| Crystal | Case | Method | Remark | Result |
|---|---|---|---|---|
| clean Si(111)-2×2 with adatoms | band of the symmetric C-H stretch of CH3 bonded to Si (one mode per cell) at the reacting site after the step SiH3CH3(g) → SiH2CH3* + H* (at an adatom and the nearest rest atom (bare Si and bare Si)), 1.5 nm² cell | DFT (PBEsol) | not checked against measurements; the product may have lower forms; rough, from few k-points | IIR per cell (in-plane, x + y) 1.8 km/mol |
| α-cristobalite SiO2(101) with 4.9 single silanols per nm² | band of the Si-O stretch of OH bonded to Si (mixed with the motion of the slab's own bonds; bend of OH bonded to Si; one mode per cell) at the reacting site before the step O-HfCl3* + N2H4 → O-HfCl2(NHNH2)* + HCl (earlier: HfCl4 binds at O-H and loses Cl as HCl), 1.6 nm² cell | rev-vdW-DF2 | not checked against measurements | IR band intensity per simulation cell (electric field along the surface normal) 1.2 km/mol |